We ran harmonic transition-state theory on rev-vdW-DF2 on decomposition of adsorbed SiF₃CH₃ to adsorbed CH₃ and adsorbed SiF₃ on the Mo(110) surface (remark: this method missed its lab check on barriers; the saddle is mainly another motion than the bond's breaking) and found that its log10 of the forward rate constant in s⁻¹ at 200 °C is 6.7, its log10 of the forward rate constant in s⁻¹ at 300 °C is 7.4, its log10 of the forward rate constant in s⁻¹ at 400 °C is 7.9, its lg(k_rev/s⁻¹) at 300 °C, site-normalised, unit coverages is -1.2 and its base-10 logarithm of the reactive sticking coefficient at 300 °C is -5.5.
When the reaction Ru(chd)(CO)3* → Ru(cyclo[CH2CHCHCHCHCH])(CO)3* + H* on Ru(0001) precovered with 5.0 O per nm² (1.59 nm² cell, chd: 1,3-cyclohexadiene) is calculated with harmonic transition-state theory on RPBE//rev-vdW-DF2 (remark: the barrier may be too high, as the path starts above the reactants' lowest state; may be too fast, as any rise to the separated fragments isn't counted), the log10 of the forward rate constant in s⁻¹ at 200 °C is 2.7, the log10 of the forward rate constant in s⁻¹ at 300 °C is 4.7, the log10 of the forward rate constant in s⁻¹ at 400 °C is 6.2 and the log10(sr) at 300 °C, with sr the reactive sticking coefficient without blocking by the layer is -14.2.
When the reaction Rh(acac)(cod)* → Rh(acac)* + cod* on Rh(111) precovered with 2.5 CH3 per nm² (1.57 nm² cell, acac: acetylacetonate, cod: 1,5-cyclooctadiene) is calculated with harmonic transition-state theory on optB88-vdW//rev-vdW-DF2 (remark: the same calculation in rev-vdW-DF2 missed its lab check on clean surfaces' barriers; the layer rearranges into a higher form than its reference, and a lower one may exist; the search may have missed a lower arrangement of the layer; DFT didn't follow the whole path; may be too fast, as any rise to the separated fragments isn't counted), the log10 of the forward rate constant in s⁻¹ at 200 °C is -2.0, the log10 of the forward rate constant in s⁻¹ at 300 °C is 0.8 and the log10 of the forward rate constant in s⁻¹ at 400 °C is 2.8.
When the surface reaction OH(ads) → H(ads) + O(ads) on Ir(211) is calculated with harmonic transition-state theory on RPBE//rev-vdW-DF2, the log10 of the forward rate constant in s⁻¹ at 200 °C is 3.2, the log10 of the forward rate constant in s⁻¹ at 300 °C is 4.9, the log10 of the forward rate constant in s⁻¹ at 400 °C is 6.1 and the lg(k_rev/s⁻¹) at 300 °C, site-normalised, unit coverages is 1.7.